First-principles data

With r²SCAN+D3(BJ)-ATM, we obtain for MgZn2S2Se (Imm2) a computed smallest valence-to-conduction band gap at the same k-point of 2.737 eV. With r2SCAN, we obtain for MgGaAlSe₂Te₂ (C2) a Voigt–Reuss–Hill shear modulus of 18.91 GPa, a polycrystalline Young's modulus (Hill) of 47.93 GPa, an isotropic Poisson ratio (VRH) of 0.267, a polycrystalline longitudinal sound velocity of 3.696 km/s, a polycrystalline shear wave velocity of 2.083 km/s and a Debye temperature from elastic wave velocities of 224.4 K. Calculations on the point defect Sb(Ti) in D022 TiAl₃ (I4/mmm) (11.1% Sb) with rMS-RPBEl yield a mean density of states in a window of roughly ±0.4 eV centred on E_F of 0.409 states/eV per atom. With mBEEF, we obtain for TaVGe (P-62m) a mean density of states in a window of roughly ±0.4 eV centred on E_F of 0.381 states/eV per atom, a spin polarization near the Fermi level of -25.94 % and a largest local spin magnetic moment μ_spin of 1.427 μB. Calculations on the point defect V(Fe)⁰ (site 1 of 2) in tavorite LiFeSO₄F (32-atom cell) with r2SCAN (remark: doubtful: the moment doesn't fit the electron count, so bands are partly filled on this k-mesh) yield a total spin moment per cell of 5.051 μB and a largest local spin magnetic moment μ_spin of 3.907 μB. With PBEsol, we obtain for the point defect Br(O) in akimotoite (MgSiO₃) (4.17% Br) a total spin moment per cell of 1 μB and a largest local spin magnetic moment μ_spin of 0.182 μB. With HSE06, we obtain for the (001) surface of Fe4Zn3 (I4/mmm) (10.0 Å film) a mean density of states in a window of roughly ±0.2 eV centred on E_F of 0.345 states/eV per atom, a spin polarization near the Fermi level of -21.64 % and a largest local spin magnetic moment μ_spin of 2.934 μB. With PBEsol, we obtain for the point defect Cd(Mg) in Sr₄Mg₃ (Cmmm) (1 in 12) a substitution energy of -0.3 eV. Calculations on the point defect Zr(Na)⁰ in Na₂ZrF₆ (P-31m) (27-atom cell) with LDA yield a total spin moment per cell of 3 μB and a largest local spin magnetic moment μ_spin of 0.993 μB. Calculations on the point defect V(Sr)⁰ (site 2 of 2) in Sr₃Ti₂SnO₉ (P-3m1) (30-atom cell) with r2SCAN yield a total spin moment per cell of 2 μB and a largest local spin magnetic moment μ_spin of 0.213 μB. With HSE06, we obtain for the (100) surface of CaRh2Ge2 (P4/nmm) (6.3 Å film) a work function of 3.9 eV. Calculations on Ru₃Co (P6₃/mmc) with HSE06 yield a mean density of states in a window of roughly ±0.2 eV centred on E_F of 0.689 states/eV per atom. Calculations on the point defect O(F) (site 3 of 3) in VB₂F₈ (C2/m) (3.12% O) with rVV10 yield a total spin moment per cell of 11 μB and a largest local spin magnetic moment μ_spin of 2.406 μB. With PET-MAD-S 1.6 (machine-learned potential), we obtain for the (11-20) surface plane of TiRhZn (P-3m1) (6.5 Å film) a surface energy σ of 1.7 J/m². Calculations on GaAl₄As₄Sb (I-4m2) with PBEsol yield a bulk modulus K of 67 GPa. Calculations on the (100) surface plane of SrIrBN (P4/nmm) (9.4 Å film) with HSE12 yield a mean density of states in a window of roughly ±0.2 eV centred on E_F of 0.211 states/eV per atom. Calculations on the (001) surface of TaAsTe (Immm) (19.3 Å film) with HSE06 yield a computed bandgap of 0.0 eV. Calculations on the (010) surface plane of Zr₃TiVN₅ (Imm2) (6.7 Å film) with MACE-MPA-0 (machine-learned potential) (remark: not the ground state) yield a surface energy σ of 1.4 J/m². Calculations on V₁₅Rh (Pm-3m) with HSE03 yield a mean density of states in a window of roughly ±0.4 eV centred on E_F of 1.217 states/eV per atom. With LDA, we obtain for La₃FeAl₃Si₂ (P31m) a mean density of states in a window of roughly ±0.4 eV centred on E_F of 0.570 states/eV per atom. With r2SCAN, we obtain for the point defect Ag(In) in Ti₂In (I4/mmm) (1 in 9) a substitution energy of 0.7 eV. Calculations on the point defect Heᵢ⁰ in MgTe (R-3m) (28-atom cell) with r²SCAN+D3(BJ) yield a largest atomic shift in the host crystal of 0.064 Å. Calculations on Mg₂ZrPb (P4/mmm) with r2SCAN yield an atomic volume of 22 Å³ per atom. Calculations on the (11-20) surface plane of Ta₃TiC₂Sn₂ (P3m1) (6.4 Å film) with PBEsol yield a surface energy σ of 2.3 J/m².